Computed values

The Mössbauer hyperfine parameters of 119Sn in Sr4ZnSn (space group P-1) was studied in DFT (r2SCAN), where its nuclear quadrupole splitting of Sn equals -0.85 mm/s, its principal component of the electric field gradient at the tin site equals 9.66 ×10²¹ V/m² and its EFG asymmetry (Sn) equals 0.59.

Within DD-RSH-CAM, a Sb-site vacancy in RhSbSe (space group P213) is found to have a (1+/0) thermodynamic transition level above the valence band edge of 0.34 eV and a (1+/0) thermodynamic transition level below the conduction band edge of 0.67 eV.

Within DFT (r2SCAN), SrMnO2Br (space group Cmcm) is found to have a magnetic transition temperature from mean-field theory (MFT) of 226 K, a Curie-Weiss temperature θCW of -240 K, a magnon bandwidth W of 29 meV and a maximum magnon propagation speed of 12 km s⁻¹.

Within DFT (r2SCAN), the SiO2/Cr3Ta interface (remark: a learned potential made the glass; the effective work function missed its lab check) is found to have an unrelaxed interfacial separation energy per unit area of 1.898 J m⁻².

Within DFT (r2SCAN), LaVSi (space group P4/nmm) is found to have a V NQCC (absolute value) of 1.32 MHz, a highest V NQR frequency of 0.282 MHz, a principal component of the electric field gradient at the silicon site of 0.75 ×10²¹ V/m² and an EFG asymmetry (Si) of 0.18.

Within hybrid DFT (HSE06), a Dy-site vacancy in half-Heusler DyPtSb (remark: 4f levels left out) is found to have a (0/1-) thermodynamic transition level above the valence band edge of 0.01 eV, a (0/1-) thermodynamic transition level below the conduction band edge of 0.76 eV, a (1-/2-) thermodynamic transition level above the valence band edge of 0.05 eV, a (1-/2-) thermodynamic transition level below the conduction band edge of 0.73 eV, a (2-/3-) thermodynamic transition level above the valence band edge of 0.10 eV and a (2-/3-) thermodynamic transition level below the conduction band edge of 0.67 eV.

Within GW (G0W0@HSE06), Cu2ZnSnTe2Se2 (space group C2) is found to have a calculated band-gap energy of 0.82 eV.

LaFe2Al9 (space group I41/amd) was studied in DFT (r2SCAN), where its Bader partial charge averaged over Fe sites equals -3.59 e and its Bader partial charge averaged over Al sites equals 0.65 e.

YMn4P2 (space group P42/mnm) was studied in DFT (r2SCAN), where its E_hull equals 25 meV/atom.

Within DFT (r2SCAN), CaScTaIr2 (space group I-4m2) is found to have a principal component of the electric field gradient at the iridium site of -28.4 ×10²¹ V/m², an EFG asymmetry (Ir) of 0.29, an Ir NQCC (absolute value) of 560 MHz and a highest Ir NQR frequency of 284 MHz.

Ag4TeF10 (space group I4/m) was studied in DFT (r2SCAN), where its spin-wave stiffness coefficient equals 172 meV Å² and its micromagnetic exchange constant equals 0.67 pJ/m.

F-43m TmNiSb(110) on P63/mmc K3Bi(10-10) was studied in r2SCAN+rVV10 with HSE06 band edges (remark: 4f levels left out; this method missed its lab check), where its valence band lineup (TmNiSb measured from K3Bi) equals 0.53 eV.

Within r2SCAN with HSE06 band edges, V on Zn's site in ZnO (space group P63mc) (site 2b at 1/3 2/3 0.83, in the growth that favours it most) (remark: further charges may be stable) is found to have a formation energy (charge +3, Fermi level at VBM) of -4.63 eV.

La2Au2Sb (space group P4/mbm) was studied in r2SCAN+rVV10, where its EFG asymmetry (La) equals 0.25, its principal component of the electric field gradient at the gold site equals 12.4 ×10²¹ V/m² and its EFG asymmetry (Au) equals 0.76.

Within DFT (r2SCAN), the Mössbauer hyperfine parameters of 193Ir in Pa2MgIr2 (space group P4/mbm) is found to have a nuclear quadrupole splitting of Ir of 4.59 mm/s, a principal component of the electric field gradient at the iridium site of 27.5 ×10²¹ V/m² and an EFG asymmetry (Ir) of 0.72.

Conduction electrons in IrSe2 (space group Pnma) was studied in r2SCAN + SOC (remark: The undoped crystal's own electrons and holes change the coefficient by 10 μV/K or more up to 10²¹ per cm³ at 300 K, up to 10²¹ at 600 K and up to 10²¹ at 900 K, and the second set's often at heavier doping and lower temperature too. Those values, of which some even have their sign reversed, hang on the overlap, and on giving electrons and holes the same relaxation time. r2SCAN can close a real gap), where its Seebeck coefficient S at room temperature and doping concentration 1e+21 cm⁻³ equals -16 μV/K.

Within r2SCAN+rVV10 with HSE06 band edges, GeH/BiTeBr bilayer (remark: unreliable, as it has next to no gap; this method failed a lab check: barrier for holes) is found to have a valence band lineup (BiTeBr measured from GeH) of -1.800 eV.

Within DFT (r2SCAN), the Mössbauer hyperfine parameters of 197Au in HfCo2Au (space group P4/mmm) is found to have a nuclear quadrupole splitting of Au of 0.04 mm/s, a principal component of the electric field gradient at the gold site of 0.37 ×10²¹ V/m² and an EFG asymmetry (Au) of 0.00.

Within r2SCAN+rVV10, Fd-3m Si(111) on Pnma SrY2O4(001) is found to have an ideal work of separation (W_sep) of 1.64 J m⁻² and an interfacial dipole of 1.51 eV.

LiMgAuS2 (space group Pccm) was studied in DFT (r2SCAN), where its principal component of the electric field gradient at the gold site equals -60.7 ×10²¹ V/m², its EFG asymmetry (Au) equals 0.33, its Au NQCC (absolute value) equals 803 MHz and its highest Au NQR frequency equals 409 MHz.

MnIr(110) grown on TaP(001) was studied in r2SCAN+rVV10 (remark: the work of separation and contact potential missed their lab checks), where its ideal work of separation (W_sep) equals 3.62 J m⁻² and its V_CPD equals 0.42 eV.

Within DFT (r2SCAN), TiAu4In (space group Pmmm) is found to have a magnetic ordering (Curie) temperature of 64 K, a magnetic transition temperature from mean-field theory (MFT) of 143 K and a magnon bandwidth W of 198 meV.

Within DFT (r2SCAN), the Mössbauer hyperfine parameters of 193Ir in LaYIrO6 (space group P-31c) is found to have a nuclear quadrupole splitting of Ir of 0.05 mm/s, a principal component of the electric field gradient at the iridium site of 0.27 ×10²¹ V/m² and an EFG asymmetry (Ir) of 0.89.

Fr2CoCl6 (space group Fm-3m) was studied in r2SCAN+U+rVV10, where its Bader volume averaged over Fr sites equals 38.8 Å^3, its Bader volume averaged over Co sites equals 8.5 Å^3 and its Bader volume averaged over Cl sites equals 29.8 Å^3.